At the r2SCAN level, Sb$_\text{Sn}$ (site 3 of 3) in Cu$_4$Sn$_3$Bi (Pmm2) (x_Sb = 16.7%) shows a density of states within about 0.4 eV of the Fermi level of 0.342 states/eV per atom. At the r2SCAN level, a neutral Zn vacancy (2-fold site) in Zn3In2Ge3N8 (Cmm2) (32-atom cell) (remark: doubtful: the cell, or its vacuum, may be too small for this result) shows a density of states within about 0.4 eV of the Fermi level of 0.063 states/eV per atom. At the HSE12s level, Ta$_2$Mo$_3$(0001) surface (R$\bar{3}$m) (9.3 Å thick layer) shows a density of states within about 0.2 eV of the Fermi level of 0.844 states/eV per atom. According to r2SCAN, Te$_\text{S}$ in Be$_2$Zn$_3$SSe$_4$ (I$\bar{4}$m2) (sublattice concentration 1/5) has a substitution energy of 1.3 eV. According to optB88-vdW, a neutral Sb-on-Se antisite (6-fold site) in Sb2Se (P-3m1) (36-atom cell, Sb-rich) (remark: doubtful: it includes the strain energy of another functional's geometry) has a defect formation energy of 0.7 eV. At the MS-PBEl level, PtPd$_2$Au (R$\bar{3}$m) shows a density of states within about 0.2 eV of the Fermi level of 1.435 states/eV per atom and a mean Fermi velocity of 3.154 10⁵ m/s. At the r2SCAN level, La$_6$AlSb$_2$ (P$\bar{6}$2m) shows an energy of formation of -0.8 eV per atom. At the WC level, strontium selenite(001) surface (P2$_1$/m) (6.2 Å thick layer) (remark: doubtful: it includes the strain energy of another functional's geometry) shows a surface energy of 0.3 J/m². According to vdW-DF-cx, a neutral N interstitial in Ta2PdC (R-3m) (28-atom cell, from the pure elements) (remark: doubtful: it includes the strain energy of another functional's geometry) has a defect formation energy of -0.8 eV. According to r2SCAN, V3Mo2Al (P4/mmm) has a density of states within about 0.4 eV of the Fermi level of 0.806 states/eV per atom. At the PET-OMat-S+D3(BJ) (machine-learned potential) level, neutral V$_\text{N}$ in Ca$_2$NI (P6$_3$/mmc) (32-atom host supercell, chemical potentials taken from the elemental phases) shows a defect formation energy of 3.4 eV. According to r2SCAN, neutral H$_\text{i}$ in TiMo$_5$Pt$_2$ (P$\bar{4}$m2) (supercell of 32 atoms) has a largest shift of a host atom of 0.072 Å. At the rev-vdW-DF2 level, a neutral Sb vacancy (next to 2 Se and 4 Te) in Sb2SeTe2 (P-1) (30-atom cell, from the pure elements) shows a defect formation energy of 1.5 eV. According to MS0, the (100) surface of PtSnS (Pca21) (15.3 Å film) has an electron affinity of 4.6 eV. According to HSE12s+SOC, Zr$_4$AuAs(101) surface (P4/mcc) (4.2 Å thick layer) has a computed band gap of 0.0 eV. At the r2SCAN level, P$_\text{As}$ in Sc$_5$As$_4$S (I4/m) (sublattice concentration 1/16) shows a density of states within about 0.4 eV of the Fermi level of 0.235 states/eV per atom.